Crystal; Case; Theory; Remark; O 1s binding energy shift in the initial-state approximation, relative to the O mean in the pristine film [eV]; Initial-state ΔBE(O 1s) vs. the same atom without the defect [eV]
amorphous indium gallium zinc oxide with an atomic ratio of In:Ga:Zn = 1:1:4; "O atom (bonded to 4 Zn; 3.18 Å from the defect) at an O vacancy holding one H (charge +1; as H on metal; the missing O was bonded to 4 Zn; nearest metals Zn at 2.0 Å, Zn at 2.0 Å, Zn at 2.0 Å, Zn at 3.0 Å and Zn at 3.4 Å)"; DFT (r2SCAN); "not checked against measurements; a learned potential made the glass; without the cell's charged background, about 0.2 eV higher per unit of positive charge; with the core hole its sign may differ"; 0.14; 0.17
amorphous InGaZnO4; "O atom (bonded to 2 In, 1 Ga and 1 Zn; to 1 In, 1 Ga and 1 Zn without the defect; 3.89 Å from the defect) at an O vacancy (charge +2; the missing O was bonded to 2 Ga and 1 Zn; nearest metals Ga at 2.1 Å, Zn at 2.2 Å, Ga at 2.6 Å, Zn at 3.0 Å and In at 3.2 Å)"; DFT (r2SCAN); "not checked against measurements; a learned potential made the glass; without the cell's charged background, about 0.2 eV higher per unit of positive charge; with the core hole its sign may differ"; -0.01; 0.78
amorphous indium gallium zinc oxide with an atomic ratio of In:Ga:Zn = 3:1:1; "O atom (bonded to 3 In and 1 Ga; 3.36 Å from the defect) at interstitial H (charge +1; as a hydroxyl; nearest metals In at 2.4 Å, In at 2.8 Å, Zn at 2.8 Å, In at 2.8 Å and In at 2.9 Å)"; DFT (r2SCAN); "not checked against measurements; a learned potential made the glass; without the cell's charged background, about 0.2 eV higher per unit of positive charge; with the core hole its sign may differ"; 0.46; 0.03
amorphous indium gallium zinc oxide with an atomic ratio of In:Ga:Zn = 10:1:1; "O atom (of a hydroxyl; neighbours Zn at 1.98 Å (which has 5 O), Zn at 2.11 Å (4 O), In at 2.28 Å (5 O); H at 0.994 Å; 0.99 Å from the defect) at an O vacancy holding two H (charge +2; as one H on metal and a hydroxyl; the missing O was bonded to 2 In, 1 Ga and 1 Zn; nearest metals In at 2.1 Å, Zn at 2.2 Å, In at 2.2 Å, Ga at 2.4 Å and Ga at 3.7 Å)"; DFT (r2SCAN); "not checked against measurements; a learned potential made the glass; without the cell's charged background, about 0.2 eV higher per unit of positive charge; with the core hole its sign may differ"; 0.42; 0.96
amorphous In-Ga-Zn oxide (In:Ga:Zn = 2:1:1); "O atom (bonded to 1 In, 1 Ga and 1 Zn; 2.97 Å from the defect) at an O vacancy holding one H (charge -1; as H on metal; the missing O was bonded to 1 In and 2 Ga; nearest metals Ga at 1.8 Å, In at 2.1 Å, Ga at 2.7 Å, In at 3.2 Å and Zn at 3.3 Å)"; DFT (r2SCAN); "not checked against measurements; a learned potential made the glass; it may ionize in a larger cell; metals trap two of the electrons, and in HSE06 such forms are almost never as stable as charge +1; includes a lasting rearrangement of the glass; without the cell's charged background, about 0.2 eV higher per unit of positive charge; with the core hole its sign may differ"; 0.28; 0.16
amorphous indium gallium zinc oxide with an atomic ratio of In:Ga:Zn = 4:1:1; "O atom (bonded to 4 In; 3.05 Å from the defect) at an O vacancy (charge +2; the missing O was bonded to 3 In and 1 Ga; nearest metals In at 2.2 Å, Ga at 2.2 Å, In at 2.4 Å, In at 2.7 Å and Zn at 3.0 Å)"; DFT (r2SCAN); "not checked against measurements; a learned potential made the glass; includes a lasting rearrangement of the glass; without the cell's charged background, about 0.2 eV higher per unit of positive charge; with the core hole its sign may differ"; 0.60; -0.02
Ga2O3 in the amorphous phase; "O atom (bonded to 3 Ga; 3.19 Å from the defect) at interstitial H (charge +1; as a hydroxyl; nearest metals Ga at 2.4 Å, Ga at 2.5 Å, Ga at 2.6 Å, Ga at 2.7 Å and Ga at 3.2 Å)"; DFT (r2SCAN); "not checked against measurements; a learned potential made the glass; without the cell's charged background, about 0.2 eV higher per unit of positive charge; with the core hole its sign may differ"; 0.15; 0.02
amorphous indium gallium zinc oxide with an atomic ratio of In:Ga:Zn = 1:3:6; "O atom (bonded to 1 In, 1 Ga and 1 Zn; 3.21 Å from the defect) at an O vacancy holding one H (charge +1; as H on metal; the missing O was bonded to 1 In, 2 Ga and 1 Zn; nearest metals Ga at 1.8 Å, Zn at 1.9 Å, In at 2.6 Å, Ga at 2.9 Å and Ga at 3.3 Å)"; DFT (r2SCAN); "not checked against measurements; a learned potential made the glass; includes a lasting rearrangement of the glass; without the cell's charged background, about 0.2 eV higher per unit of positive charge; with the core hole its sign may differ"; -0.20; 0.10